Within PET-MAD-S 1.6 (machine-learned potential), the Pt_i^× defect in IrPtGe [F-43m] (24-atom cell, from the pure elements) is found to have a defect formation energy of 2.9 eV.
The V_Pd^× defect in CaPd2Ag4 [I4/mmm] (28-atom cell, from the pure elements) was studied in optB86b-vdW (remark: doubtful: it includes the strain energy of another functional's geometry), where its defect formation energy equals 1.5 eV.
Within DFT (PBEsol), the Pd_i^× defect in NaPdPS4 [Fmmm] (28-atom cell, from the pure elements) is found to have a defect formation energy of 1.0 eV.
Within vdW-DF-C09, a neutral Cu-on-Mg antisite in Mg3Y3IrAgCu [P3] (27-atom cell, from the pure elements) (remark: doubtful: it includes the strain energy of another functional's geometry) is found to have a defect formation energy of 0.5 eV.
The Al_i^× defect in Ga3Al3P5Sb [Cm] (36-atom cell, from the pure elements) was studied in hybrid DFT (HSE06) (remark: doubtful: it includes the strain energy of another functional's geometry), where its defect formation energy equals 3.8 eV.
The V_Bi^× defect (site 2 of 2) in Rb3KNa2Bi2 [P3m1] (32-atom cell, from the pure elements) was studied in DFT (r2SCAN) (remark: doubtful), where its defect formation energy equals 3.0 eV.
Within optB88-vdW, a neutral Se vacancy (site 5 of 8) in Nb2WMoSe8 [P1] (24-atom cell, from the pure elements) (remark: doubtful: it includes the strain energy of another functional's geometry) is found to have a defect formation energy of 2.4 eV.
Within hybrid DFT (HSE06), the V_Ge^× defect (site 3 of 3) in SnGe3Te4 [Pm] (32-atom cell, from the pure elements) (remark: doubtful: it includes the strain energy of another functional's geometry) is found to have a defect formation energy of 0.4 eV.
Within DFT (r2SCAN), the V_Sb^× defect (site 2 of 4) in GaAl7As4Sb4 [R3m] (48-atom cell, from the pure elements) (remark: doubtful: it includes the strain energy of another functional's geometry) is found to have a defect formation energy of 3.2 eV.
The I_Te^× defect in tetragonal Rb2TeI6 (36-atom cell, from the pure elements) was studied in DFT (PBEsol), where its defect formation energy equals 1.7 eV.
Within PET-OMat-S (machine-learned potential), the V_Co^× defect in TiNbMoCo [F-43m] (32-atom cell, from the pure elements) is found to have a defect formation energy of 2.5 eV.
Within r2SCAN+D3(BJ), the V_In^× defect (next to 10 In and 2 Y) in YIn7 [Fm-3m] (32-atom cell, Y-rich) (remark: doubtful: it includes the strain energy of another functional's geometry) is found to have a defect formation energy of 0.4 eV.
Within rVV10, the O_i^× defect in HfZrSSe3 [P3m1] (48-atom cell, from the pure elements) is found to have a defect formation energy of -1.8 eV.
Within PET-OMat-S (machine-learned potential), a neutral Pt-on-Cu antisite in Ba3Pt7Cu2 [R-3m] (36-atom cell, from the pure elements) is found to have a defect formation energy of -0.1 eV.
A neutral Ti-on-Pd antisite in TiPdPb [F-43m] (24-atom cell, from the pure elements) was studied in LAK (remark: doubtful: it includes the strain energy of another functional's geometry), where its defect formation energy equals 2.5 eV.
The V_W^× defect in Ta2WCo9 [P4/mmm] (48-atom cell, from the pure elements) was studied in r2SCAN+rVV10 (remark: doubtful: it includes the strain energy of another functional's geometry), where its defect formation energy equals 3.7 eV.